Relaxed structures from a DFT study of these cases:
- a Si dangling bond (backed by two Si and one O) with As in place of the Si near the interface of Al2O3 on Si(001)
- a Si dangling bond (backed by two Si and one O) near the interface of Al2O3 on Si(001)

They can include metastable forms and reference structures, such as a clean host or a free molecule. Learned potentials proposed many of the starting structures, and made any amorphous part.

A periodic cell (Al54AsH3O93Si103), relaxed in r2SCAN:
254
Lattice="10.8885 0 0 0 10.8885 0 0.0498 0.3116 31.9149" pbc="T T T"
O 4.07 7.059 0.136
Si 0.236 5.451 0.338
Si 8.427 2.587 0.517
Si 5.14 5.878 0.522
Si 6.055 10.413 0.476
Si 7.778 8.738 0.608
Si 10.759 0.432 0.653
As 3.159 2.529 0.656
Si 3.08 8.252 0.684
Si 6.928 1.329 1.809
Si 9.689 4.177 1.772
Si 6.852 6.944 1.821
Si 1.398 6.98 1.763
Si 4.076 4.252 1.925
Si 9.538 9.684 1.856
Si 1.49 1.562 1.977
Si 4.363 9.659 1.978
Si 5.568 2.793 3.132
Si 8.291 5.563 3.1
Si 2.909 0.116 3.239
Si 2.695 5.615 3.244
Si 0.069 8.31 3.158
Si 8.251 0.123 3.318
Si 0.056 2.882 3.296
Si 5.582 8.238 3.347
Si 6.91 4.219 4.494
Si 9.589 6.949 4.535
Si 1.441 9.661 4.541
Si 4.191 1.533 4.589
Si 9.611 1.496 4.64
Si 1.405 4.25 4.641
Si 4.128 6.914 4.61
Si 6.91 9.634 4.674
Si 0.106 0.127 5.946
Si 8.227 2.872 5.945
Si 5.529 5.546 5.909
Si 2.788 8.306 5.944
Si 5.527 0.14 5.979
Si 2.803 2.874 5.953
Si 0.043 5.616 5.963
Si 8.274 8.276 5.987
Si 1.442 1.498 7.315
Si 6.882 1.516 7.331
Si 4.171 4.223 7.302
Si 9.579 4.24 7.316
Si 6.871 6.919 7.306
Si 1.425 6.963 7.324
Si 4.137 9.665 7.317
Si 9.634 9.664 7.315
Si 2.782 0.13 8.69
Si 8.266 0.138 8.674
Si 0.057 2.857 8.669
Si 5.508 2.876 8.683
Si 2.81 5.588 8.661
Si 8.228 5.583 8.694
Si 0.083 8.324 8.695
Si 5.512 8.295 8.67
Si 4.147 1.502 10.018
Si 1.429 4.228 10.01
Si 9.588 6.978 10.03
Si 6.89 9.664 10.021
Si 9.594 1.505 10.071
Si 6.87 4.226 10.055
Si 4.157 6.938 10.054
Si 1.417 9.675 10.079
Si 5.544 0.171 11.356
Si 2.768 2.843 11.372
Si 8.197 2.853 11.432
Si 0.067 5.61 11.354
Si 5.555 5.606 11.434
Si 2.784 8.293 11.412
Si 8.234 8.315 11.427
Si 0.05 0.137 11.465
Si 4.183 4.169 12.687
Si 9.56 4.289 12.695
Si 4.202 9.687 12.67
Si 1.423 1.518 12.797
Si 6.846 1.48 12.831
Si 1.4 6.931 12.769
Si 6.92 6.963 12.845
Si 9.537 9.682 12.842
Si 2.838 5.514 14.003
Si 10.855 2.935 14.051
Si 5.546 8.421 14.104
Si 2.873 10.997 14.062
Si 5.465 2.857 14.177
Si 8.289 5.566 14.223
Si 10.897 8.275 14.157
Si 8.159 0.142 14.276
Si 4.17 6.963 15.255
Si 1.454 4.185 15.354
Si 1.453 9.675 15.361
Si 9.507 1.652 15.517
Si 6.853 4.187 15.543
Si 4.104 1.477 15.574
Si 9.608 6.947 15.668
Si 6.769 9.69 15.725
Si 0.462 0.594 16.419
Si 2.153 2.285 16.59
Si 2.692 8.139 16.613
Si 0.528 5.808 16.74
Si 5.703 5.895 16.651
Si 7.984 8.102 17.024
Si 5.589 0.442 17.128
Si 7.973 2.716 17.069
O 1.584 7.019 17.128
O 6.867 6.904 17.27
O 6.967 1.387 17.524
H 0.126 0.298 17.838
H 4.919 5.342 17.771
O 3.614 8.713 17.791
O 2.173 2.367 18.246
O 0.433 5.041 18.172
O 8.539 8.759 18.377
O 8.338 3.339 18.487
O 5.178 0.394 18.756
Al 1.608 0.869 19.305
Al 0.99 3.65 19.282
O 1.505 10.045 19.265
Al 7.017 0.877 19.452
Al 3.752 8.258 19.457
O 8.776 0.601 19.611
O 5.451 7.608 19.599
O 0.324 2.049 19.701
O 2.431 4.673 19.656
O 5.341 4.73 19.828
Al 1.142 6.071 19.762
O 7.92 5.587 19.88
Al 8.651 9.605 19.94
O 2.253 7.485 19.985
Al 6.254 6.134 20.069
O 10.692 7.244 20.081
Al 7.7 3.758 20.186
O 6.597 2.318 20.32
O 6.915 10.133 20.301
Al 0.865 8.803 20.355
Al 4.407 0.219 20.461
O 2.863 1.065 20.546
O 0.128 4.748 20.517
Al 3.861 4.437 20.616
Al 9.826 1.562 20.662
Al 9.166 6.565 20.732
O 4.285 9.401 20.698
O 10.181 9.648 20.799
Al 6.028 8.697 20.979
O 8.114 8.078 21.086
O 9.101 3.101 21.204
O 4.117 3.032 21.656
O 6.125 6.63 21.799
O 5.273 0.733 21.916
O 3.423 5.526 22.03
O 10.593 0.911 22.083
Al 2.7 2.002 22.054
Al 5.853 2.518 22.094
O 6.952 4.061 22.063
O 1.376 9.22 22.116
O 1.484 3.293 22.225
Al 10.534 4.374 22.175
O 9.111 5.647 22.275
Al 10.616 10.01 22.53
O 6.222 9.141 22.733
Al 4.682 6.47 22.779
O 7.396 1.671 22.917
Al 8.211 8.421 22.889
Al 6.694 10.934 22.905
Al 8.35 3.127 23.006
Al 2.199 4.696 23.019
O 0.739 5.642 23.063
Al 7.245 5.566 23.13
O 10.002 8.294 23.182
O 8.368 10.201 23.224
O 2.065 1.014 23.343
O 3.988 7.958 23.261
Al 2.435 8.758 23.405
O 10.096 3.132 23.506
Al 0.316 1.684 23.655
O 5.35 2.769 23.98
O 5.503 5.559 24
Al 10.903 6.993 23.977
O 7.648 7.152 23.981
O 7.969 4.345 24.347
Al 4.981 9.207 24.254
O 10.698 10.813 24.277
O 2.99 4.063 24.431
O 5.8 10.834 24.508
O 1.472 7.862 24.595
O 3.239 9.844 24.586
Al 4.747 4.216 24.754
Al 9.075 10.492 24.845
Al 2.215 0.442 25.082
Al 5.135 1.44 25.081
O 1.016 1.983 25.411
O 10.239 6.165 25.375
O 3.494 1.557 25.599
Al 8.852 5.099 25.636
O 5.642 8.285 25.638
Al 7.347 7.702 25.667
O 8.517 9.062 25.7
Al 2.289 3.14 25.906
O 8.527 0.637 26.182
Al 1.942 8.392 26.256
O 1.488 10.193 26.428
O 4.497 4.427 26.521
O 1.789 4.921 26.486
O 7.691 6.128 26.475
O 5.884 2.056 26.579
O 3.402 7.404 26.832
O 9.857 4.293 26.889
Al 0.279 5.724 26.948
Al 7.36 1.413 27.207
Al 3.268 5.641 27.151
O 0.709 7.526 27.19
Al 5.116 8.12 27.42
Al 8.208 9.785 27.363
O 2.85 2.83 27.622
O 7.187 8.337 27.644
Al 4.703 2.89 27.677
Al 0.447 10.927 27.701
O 9.944 9.796 27.93
Al 9.701 3.041 28.066
O 7.992 2.67 28.223
Al 7.551 6.651 28.194
O 7.046 10.919 28.23
O 5.633 6.598 28.331
O 10.637 1.57 28.372
O 4.643 9.459 28.372
Al 10.599 8.194 28.493
O 9.31 7.045 28.633
O 0.467 5.422 28.782
O 4.463 1.396 28.853
Al 2.724 1.679 28.928
O 1.832 11.045 28.904
O 5.588 3.807 28.956
O 3.252 5.303 28.97
Al 5.434 10.779 29.111
O 7.931 5.241 29.273
Al 4.975 5.412 29.425
Al 7.254 3.661 29.533
Al 9.715 5.538 29.642
O 9.972 3.59 29.745
Al 1.744 4.645 29.729
O 0.614 8.644 29.847
O 1.705 2.794 29.951
Al 10.924 2.114 30.168
Al 1.498 9.989 30.308
O 5.744 10.869 30.837
O 0.496 0.457 31.032
O 5.56 5.517 31.036
O 7.565 3.169 31.15
H 8.246 8.682 31.14
O 10.009 6.198 31.234
O 1.495 5.038 31.425
O 2.694 9.6 31.453
O 9.832 1.966 31.878

A periodic cell (Al54AsH3O93Si103, charge -1, net moment 1 μB), relaxed in HSE06:
254
Lattice="10.8885 0 0 0 10.8885 0 0.0498 0.3116 31.9149" pbc="T T T"
O 4.058 7.059 0.161
Si 0.206 5.468 0.339
Si 8.422 2.59 0.534
Si 5.122 5.873 0.542
Si 6.039 10.422 0.505
As 3.227 2.46 0.644
Si 10.762 0.456 0.677
Si 3.067 8.246 0.708
Si 7.766 8.754 0.655
Si 6.915 1.341 1.829
Si 9.682 4.185 1.786
Si 6.838 6.944 1.838
Si 1.385 6.976 1.78
Si 4.107 4.227 1.932
Si 9.539 9.701 1.88
Si 1.517 1.542 1.988
Si 4.343 9.667 1.996
Si 8.285 5.566 3.118
Si 5.576 2.832 3.158
Si 2.703 5.598 3.228
Si 0.071 8.318 3.177
Si 2.877 0.113 3.264
Si 8.246 0.133 3.333
Si 0.07 2.879 3.281
Si 5.575 8.245 3.357
Si 6.936 4.205 4.528
Si 9.596 6.946 4.545
Si 4.204 1.523 4.59
Si 9.628 1.498 4.643
Si 1.419 4.24 4.638
Si 4.131 6.898 4.609
Si 1.458 9.641 4.574
Si 6.917 9.63 4.686
Si 5.541 5.542 5.912
Si 0.115 0.121 5.951
Si 5.532 0.143 5.978
Si 2.816 2.865 5.951
Si 8.257 2.873 5.962
Si 0.059 5.608 5.962
Si 2.796 8.283 5.959
Si 8.282 8.273 5.994
Si 1.455 1.493 7.318
Si 6.899 1.508 7.334
Si 4.182 4.217 7.303
Si 9.605 4.235 7.33
Si 1.439 6.947 7.335
Si 6.88 6.912 7.311
Si 4.153 9.656 7.317
Si 9.645 9.661 7.321
Si 2.796 0.122 8.684
Si 8.277 0.135 8.675
Si 0.078 2.854 8.675
Si 5.523 2.871 8.677
Si 2.825 5.577 8.666
Si 8.243 5.58 8.692
Si 0.096 8.319 8.693
Si 5.524 8.294 8.67
Si 4.161 1.496 10.014
Si 1.449 4.22 10.017
Si 9.603 6.973 10.03
Si 6.906 9.658 10.021
Si 9.61 1.499 10.072
Si 6.884 4.221 10.05
Si 4.174 6.933 10.053
Si 1.433 9.669 10.077
Si 5.56 0.168 11.348
Si 0.084 5.606 11.347
Si 2.787 2.835 11.37
Si 8.211 2.85 11.422
Si 5.572 5.604 11.427
Si 2.799 8.289 11.406
Si 8.249 8.311 11.421
Si 0.067 0.134 11.459
Si 4.198 4.17 12.681
Si 9.575 4.287 12.686
Si 4.218 9.684 12.662
Si 1.438 1.514 12.797
Si 6.86 1.48 12.822
Si 1.416 6.927 12.764
Si 6.937 6.961 12.839
Si 9.553 9.679 12.833
Si 10.868 2.934 14.04
Si 2.854 5.512 13.993
Si 0.023 8.274 14.143
Si 5.56 8.417 14.091
Si 2.893 10.996 14.05
Si 5.483 2.86 14.161
Si 8.309 5.566 14.207
Si 8.177 0.143 14.258
Si 1.46 4.19 15.342
Si 4.185 6.96 15.251
Si 1.474 9.67 15.342
Si 9.52 1.652 15.506
Si 6.873 4.19 15.526
Si 4.119 1.484 15.56
Si 9.622 6.95 15.659
Si 6.786 9.694 15.706
Si 0.49 0.6 16.382
Si 2.163 2.292 16.565
Si 5.731 5.897 16.635
Si 2.703 8.131 16.597
Si 0.536 5.81 16.73
Si 7.999 8.112 17.005
Si 5.609 0.448 17.099
Si 7.984 2.719 17.05
O 1.59 7.019 17.107
O 6.881 6.92 17.253
O 6.982 1.388 17.506
H 0.169 0.306 17.807
H 4.969 5.335 17.766
O 3.603 8.702 17.793
O 2.151 2.371 18.223
O 0.445 5.055 18.174
O 8.543 8.765 18.365
O 8.33 3.337 18.474
O 5.193 0.403 18.729
Al 1.598 0.869 19.288
Al 0.997 3.646 19.267
O 1.48 10.048 19.285
Al 7.02 0.885 19.43
Al 3.728 8.258 19.456
O 8.774 0.598 19.608
O 5.423 7.594 19.633
O 0.323 2.05 19.696
O 2.428 4.668 19.665
O 5.322 4.729 19.837
Al 1.126 6.061 19.76
O 7.901 5.582 19.883
Al 8.641 9.605 19.928
O 2.23 7.483 19.985
Al 6.238 6.125 20.094
O 10.675 7.229 20.092
Al 7.692 3.752 20.17
O 6.59 2.317 20.308
O 6.91 10.138 20.281
Al 4.416 0.237 20.425
Al 0.844 8.795 20.361
O 2.87 1.079 20.515
O 0.135 4.727 20.517
Al 3.85 4.433 20.63
Al 9.822 1.565 20.651
Al 9.14 6.57 20.733
O 4.277 9.423 20.667
O 10.157 9.63 20.805
Al 6.01 8.723 20.96
O 8.087 8.075 21.081
O 9.085 3.096 21.189
O 4.11 3.025 21.664
O 6.12 6.597 21.823
O 5.266 0.734 21.896
Al 2.701 1.98 22.046
O 3.411 5.515 22.046
O 10.582 0.902 22.067
Al 5.849 2.513 22.089
O 6.943 4.051 22.063
O 1.352 9.203 22.122
Al 10.513 4.378 22.168
O 1.48 3.26 22.251
O 9.1 5.646 22.267
Al 10.597 10.006 22.53
O 6.199 9.14 22.717
Al 4.671 6.463 22.791
O 7.381 1.667 22.91
Al 8.191 8.416 22.886
Al 6.674 10.932 22.897
Al 8.336 3.125 22.992
Al 2.184 4.676 23.025
O 0.727 5.627 23.063
Al 7.225 5.56 23.131
O 9.981 8.287 23.187
O 8.344 10.195 23.221
O 2.061 0.977 23.32
O 3.971 7.958 23.25
Al 2.414 8.75 23.409
O 10.08 3.126 23.481
Al 0.322 1.691 23.622
O 5.345 2.766 23.987
O 5.487 5.552 24.013
Al 10.887 6.982 23.974
O 7.628 7.149 23.978
O 7.967 4.345 24.338
Al 4.958 9.203 24.251
O 10.674 10.819 24.264
O 2.983 4.066 24.439
O 5.767 10.831 24.488
O 1.455 7.85 24.594
O 3.213 9.823 24.598
Al 4.735 4.207 24.762
Al 9.056 10.488 24.84
Al 2.19 0.439 25.075
Al 5.12 1.436 25.081
O 1.018 1.989 25.371
O 10.233 6.148 25.37
O 3.477 1.546 25.578
Al 8.842 5.093 25.635
O 5.622 8.284 25.632
Al 7.328 7.701 25.667
O 8.496 9.058 25.688
Al 2.291 3.129 25.903
O 8.483 0.62 26.176
Al 1.927 8.389 26.256
O 1.467 10.193 26.436
O 4.485 4.419 26.526
O 1.78 4.907 26.494
O 7.682 6.126 26.466
O 5.864 2.042 26.585
O 3.385 7.397 26.837
O 9.843 4.28 26.884
Al 0.269 5.712 26.95
Al 7.341 1.404 27.221
Al 3.255 5.631 27.162
O 0.691 7.518 27.178
Al 8.186 9.785 27.348
Al 5.104 8.117 27.423
O 2.855 2.809 27.611
O 7.171 8.328 27.621
Al 4.697 2.885 27.692
Al 0.438 10.908 27.736
O 9.918 9.79 27.907
Al 9.687 3.038 28.075
O 7.977 2.665 28.225
Al 7.538 6.644 28.186
O 7.034 10.909 28.238
O 5.622 6.593 28.328
O 10.617 1.56 28.377
O 4.65 9.456 28.378
Al 10.577 8.193 28.474
O 9.291 7.046 28.627
O 0.45 5.427 28.778
O 4.454 1.395 28.87
Al 2.715 1.691 28.943
O 1.827 11.057 28.92
O 5.583 3.81 28.963
O 3.24 5.296 28.972
Al 5.426 10.774 29.138
O 7.925 5.238 29.259
Al 4.964 5.414 29.436
Al 7.251 3.662 29.545
Al 9.702 5.545 29.645
O 9.959 3.592 29.741
Al 1.722 4.656 29.743
O 0.599 8.69 29.798
O 1.679 2.809 29.927
Al 10.913 2.12 30.18
Al 1.484 10.003 30.328
O 5.747 10.86 30.856
O 0.486 0.471 31.047
O 5.546 5.54 31.04
O 7.571 3.178 31.158
O 9.981 6.214 31.231
H 8.238 8.703 31.188
O 1.456 5.074 31.414
O 2.662 9.574 31.467
O 9.834 1.982 31.888

A periodic cell (Al54AsH3O93Si103, charge -2), relaxed in HSE06:
254
Lattice="10.8885 0 0 0 10.8885 0 0.0498 0.3116 31.9149" pbc="T T T"
O 4.063 7.063 0.158
Si 0.179 5.504 0.347
Si 8.419 2.592 0.548
Si 6.033 10.433 0.521
As 3.369 2.322 0.642
Si 5.114 5.864 0.555
Si 10.783 0.482 0.701
Si 3.075 8.245 0.719
Si 7.766 8.76 0.668
Si 6.903 1.348 1.838
Si 9.682 4.19 1.793
Si 6.84 6.939 1.844
Si 1.386 6.982 1.794
Si 1.591 1.56 1.942
Si 4.096 4.169 1.871
Si 9.552 9.709 1.881
Si 4.34 9.68 2.005
Si 5.568 2.856 3.139
Si 8.284 5.56 3.131
Si 0.104 2.863 3.244
Si 2.724 5.569 3.189
Si 0.08 8.327 3.191
Si 2.855 0.116 3.257
Si 8.256 0.14 3.329
Si 5.574 8.243 3.354
Si 6.95 4.181 4.539
Si 9.604 6.944 4.544
Si 4.208 1.523 4.562
Si 9.657 1.497 4.628
Si 1.429 4.235 4.619
Si 4.139 6.873 4.594
Si 1.48 9.63 4.593
Si 6.923 9.63 4.678
Si 2.826 2.859 5.937
Si 5.556 5.531 5.907
Si 0.128 0.115 5.95
Si 5.535 0.148 5.962
Si 8.289 2.867 5.961
Si 0.073 5.601 5.952
Si 2.809 8.255 5.957
Si 8.288 8.272 5.989
Si 1.467 1.491 7.313
Si 6.913 1.502 7.322
Si 4.191 4.21 7.296
Si 9.627 4.227 7.329
Si 1.452 6.931 7.336
Si 6.887 6.908 7.306
Si 4.165 9.648 7.304
Si 9.653 9.659 7.318
Si 2.808 0.115 8.674
Si 8.284 0.13 8.672
Si 0.095 2.849 8.678
Si 5.535 2.865 8.668
Si 2.836 5.565 8.669
Si 8.255 5.574 8.683
Si 0.107 8.312 8.685
Si 5.535 8.291 8.665
Si 4.174 1.489 10.007
Si 1.464 4.212 10.023
Si 6.894 4.217 10.044
Si 4.184 6.93 10.049
Si 9.614 6.968 10.025
Si 6.915 9.653 10.021
Si 9.619 1.496 10.068
Si 1.443 9.665 10.071
Si 5.57 0.163 11.346
Si 0.095 5.602 11.346
Si 2.801 2.827 11.37
Si 8.221 2.847 11.419
Si 5.582 5.6 11.422
Si 2.808 8.285 11.402
Si 8.259 8.306 11.418
Si 0.076 0.129 11.454
Si 4.209 4.166 12.68
Si 9.585 4.284 12.685
Si 4.226 9.681 12.661
Si 1.447 1.509 12.795
Si 6.869 1.478 12.82
Si 1.425 6.925 12.762
Si 6.946 6.957 12.837
Si 9.562 9.675 12.831
Si 10.876 2.93 14.039
Si 2.863 5.509 13.991
Si 0.032 8.271 14.142
Si 5.569 8.414 14.091
Si 2.901 10.992 14.051
Si 5.493 2.857 14.162
Si 8.319 5.564 14.206
Si 8.185 0.141 14.257
Si 1.467 4.189 15.342
Si 4.194 6.957 15.252
Si 1.482 9.668 15.344
Si 9.528 1.65 15.508
Si 6.882 4.189 15.526
Si 4.125 1.485 15.561
Si 9.629 6.95 15.658
Si 6.792 9.694 15.706
Si 0.499 0.599 16.383
Si 2.169 2.293 16.567
Si 5.741 5.896 16.636
Si 2.709 8.129 16.597
Si 0.542 5.809 16.73
Si 8.005 8.113 17.006
Si 5.613 0.449 17.1
Si 7.99 2.719 17.053
O 1.599 7.015 17.113
O 6.888 6.92 17.257
O 6.987 1.389 17.512
H 0.181 0.308 17.81
H 4.981 5.335 17.767
O 3.603 8.703 17.797
O 2.152 2.373 18.228
O 0.445 5.056 18.176
O 8.547 8.765 18.369
O 8.332 3.339 18.478
O 5.192 0.409 18.731
Al 1.597 0.872 19.291
Al 0.997 3.649 19.27
O 1.48 10.051 19.293
Al 7.019 0.889 19.431
Al 3.727 8.262 19.46
O 8.773 0.601 19.613
O 5.421 7.598 19.635
O 0.321 2.053 19.699
O 2.427 4.673 19.668
O 5.317 4.734 19.841
Al 1.124 6.065 19.761
O 7.899 5.586 19.886
Al 8.64 9.607 19.931
O 2.228 7.486 19.99
Al 6.234 6.128 20.098
O 10.673 7.232 20.095
Al 7.694 3.755 20.173
O 6.589 2.322 20.31
O 6.908 10.139 20.278
Al 4.416 0.243 20.427
Al 0.843 8.799 20.369
O 2.869 1.083 20.519
O 0.133 4.73 20.519
Al 3.846 4.438 20.637
Al 9.822 1.568 20.656
Al 9.138 6.575 20.738
O 4.276 9.428 20.668
O 10.155 9.633 20.81
Al 6.01 8.726 20.965
O 8.085 8.079 21.086
O 9.084 3.1 21.191
O 4.109 3.028 21.665
O 6.115 6.603 21.825
O 5.268 0.739 21.895
O 10.58 0.906 22.071
Al 2.699 1.984 22.052
Al 5.848 2.519 22.094
O 6.943 4.056 22.064
O 3.408 5.52 22.05
O 1.347 9.207 22.127
O 1.482 3.269 22.249
Al 10.515 4.384 22.172
O 9.099 5.647 22.268
Al 10.591 10.01 22.537
O 6.2 9.147 22.719
Al 4.668 6.47 22.796
O 7.381 1.673 22.91
Al 8.188 8.421 22.895
Al 6.674 10.938 22.902
Al 8.336 3.13 22.996
Al 2.183 4.682 23.032
O 0.726 5.634 23.065
Al 7.222 5.563 23.139
O 3.967 7.966 23.249
O 9.978 8.288 23.191
O 8.347 10.202 23.218
O 2.055 0.98 23.322
Al 2.409 8.758 23.416
O 10.081 3.13 23.48
Al 0.321 1.694 23.63
O 5.344 2.771 23.987
O 5.485 5.553 24.012
Al 10.885 6.986 23.985
O 7.622 7.153 23.98
O 7.966 4.348 24.34
Al 4.951 9.212 24.256
O 10.671 10.823 24.268
O 2.983 4.068 24.441
O 5.763 10.838 24.488
O 1.45 7.859 24.599
O 3.209 9.834 24.598
Al 4.734 4.212 24.77
Al 9.051 10.5 24.846
Al 2.184 0.445 25.088
Al 5.119 1.443 25.088
O 1.018 1.998 25.37
O 10.227 6.144 25.371
O 3.475 1.552 25.572
Al 8.838 5.091 25.646
O 5.61 8.285 25.629
Al 7.318 7.705 25.674
O 8.479 9.068 25.678
Al 2.292 3.135 25.915
O 8.465 0.637 26.163
Al 1.916 8.395 26.269
O 4.485 4.432 26.526
O 1.779 4.912 26.495
O 7.675 6.127 26.467
O 1.464 10.199 26.451
O 5.862 2.055 26.585
O 3.375 7.405 26.84
O 9.841 4.273 26.885
Al 0.264 5.708 26.961
Al 7.336 1.415 27.227
Al 3.253 5.637 27.173
O 0.674 7.519 27.169
Al 8.173 9.792 27.346
Al 5.095 8.124 27.428
O 2.87 2.814 27.612
O 7.161 8.33 27.609
Al 4.703 2.894 27.706
Al 0.441 10.906 27.778
O 9.902 9.797 27.885
Al 9.679 3.041 28.091
O 7.966 2.677 28.23
Al 7.527 6.649 28.191
O 7.029 10.915 28.234
O 5.611 6.601 28.325
O 10.592 1.555 28.395
O 4.649 9.473 28.368
Al 10.562 8.203 28.461
O 9.278 7.059 28.625
O 0.439 5.442 28.779
O 4.463 1.41 28.878
O 1.844 11.089 28.933
Al 2.721 1.73 28.98
O 5.583 3.829 28.965
O 3.234 5.311 28.976
Al 5.422 10.784 29.152
O 7.919 5.248 29.256
Al 4.956 5.427 29.453
Al 7.246 3.675 29.562
O 9.938 3.61 29.748
Al 9.694 5.558 29.659
O 0.611 8.751 29.741
Al 1.715 4.677 29.765
O 1.64 2.846 29.893
Al 10.899 2.139 30.207
Al 1.494 10.036 30.344
O 5.756 10.85 30.861
O 5.572 5.572 31.037
O 0.489 0.487 31.057
O 7.57 3.185 31.167
O 9.949 6.251 31.236
H 8.24 8.704 31.202
O 1.426 5.146 31.404
O 2.662 9.559 31.466
O 9.835 1.994 31.886
